Calculated properties

Calculations on Y2C (#164) with r2SCAN+rVV10 yield a formation enthalpy of -0.41 eV atom⁻¹. With r2SCAN+rVV10, we obtain for a random alloy of Te0.259Zr0.741Se2 (#164) a formation enthalpy of -1.15 eV atom⁻¹. Calculations on CuInTe2 (I-42d) with r2SCAN+rVV10 yield a formation enthalpy of -0.33 eV atom⁻¹. In experiments on CuInTe2 (I-42d), the formation enthalpy is -107.1 kJ/mol. Calculations on a random alloy of Ru0.367Hg0.633S (#216) with r2SCAN+rVV10 (remark: The cell didn't keep the structure that is given, since its atoms moved up to 1.6 Å from their sites, so its values are those of a distorted form) yield a formation enthalpy of -0.11 eV atom⁻¹. Calculations on a random alloy of Sc1.938Al0.062Te3 (Fddd) with r2SCAN+rVV10 yield a formation enthalpy of -1.41 eV atom⁻¹. Calculations on Ba4Mo3O10 (#139) with r2SCAN yield a formation enthalpy of -2.67 eV atom⁻¹. Calculations on Ce3IBr7 (P3m1) with r2SCAN+rVV10 yield a formation enthalpy of -1.98 eV atom⁻¹. With r2SCAN+rVV10, we obtain for ZrSnSe3S (#31) a formation enthalpy of -0.97 eV atom⁻¹. With r2SCAN+rVV10, we obtain for C14H10MnN6Ni (#12) a formation enthalpy of 0.03 eV atom⁻¹. With r2SCAN+rVV10, we obtain for ZrHSI (#160) a formation enthalpy of -1.21 eV atom⁻¹. Calculations on Sc2AsSe (R-3m) with r2SCAN yield a formation enthalpy of -1.76 eV atom⁻¹. With r2SCAN, we obtain for Cu2InO4 (#88) a formation enthalpy of -1.10 eV atom⁻¹. Calculations on L12 Fe3Ga (#221) with r2SCAN yield a formation enthalpy of -0.13 eV atom⁻¹. Calculations on SrMnO3 (#20) with r2SCAN+U yield a formation enthalpy of -2.55 eV atom⁻¹. Calculations on a random alloy of W0.5Mo0.5B (#63) with r2SCAN yield a formation enthalpy of -0.45 eV atom⁻¹. Calculations on a random alloy of GaP0.969N0.031 (F-43m) with r2SCAN yield a formation enthalpy of -0.51 eV atom⁻¹. With r2SCAN+rVV10, we obtain for Ca3Ir (#63) a formation enthalpy of -0.27 eV atom⁻¹. With r2SCAN, we obtain for a random alloy of Y0.892Sc0.108N (#225) a formation enthalpy of -1.96 eV atom⁻¹. Calculations on a random alloy of W0.641Mo0.359S2 (#160) with r2SCAN+rVV10 yield a formation enthalpy of -0.94 eV atom⁻¹. Calculations on a random alloy of V1.25Ta3.75Ge3 (#140) with r2SCAN yield a formation enthalpy of -0.38 eV atom⁻¹. Calculations on a random alloy of Mn0.25Cr0.75Au4 (#87) with r2SCAN yield a formation enthalpy of -0.11 eV atom⁻¹. Calculations on a random alloy of Nb0.75V0.25B2 (#191) with r2SCAN yield a formation enthalpy of -0.74 eV atom⁻¹. With r2SCAN, we obtain for eta-Ti3N2 a formation enthalpy of -1.67 eV atom⁻¹. With r2SCAN, we obtain for a random alloy of Mn0.5Ti0.5B (Pnma) a formation enthalpy of -0.64 eV atom⁻¹. Calculations on a random alloy of Ba0.8Sr2.2V2O8 (#166) with r2SCAN (remark: The cell didn't keep the structure that is given, since the atoms of one kind of site moved 0.18 Å together, so its values are those of a distorted form) yield a formation enthalpy of -3.12 eV atom⁻¹. With r2SCAN+U, we obtain for La3VO6 (Cmc21) a formation enthalpy of -3.45 eV atom⁻¹. With r2SCAN+U, we obtain for a random alloy of Ba3Mn0.5V1.5O8 (#166) a formation enthalpy of -2.92 eV atom⁻¹. Calculations on a random alloy of MgSi0.75Ge0.25As2 (#122) with r2SCAN yield a formation enthalpy of -0.41 eV atom⁻¹. With r2SCAN, we obtain for Ba3Sr4(BO3)3F5 (#186) a formation enthalpy of -3.43 eV atom⁻¹. With r2SCAN+rVV10, we obtain for RbCd3Br7 (C2/m) a formation enthalpy of -1.17 eV atom⁻¹. Calculations on MoNi4 (#87) with r2SCAN yield a formation enthalpy of -0.04 eV atom⁻¹. With r2SCAN+rVV10, we obtain for CaCo (#166) a formation enthalpy of 0.11 eV atom⁻¹.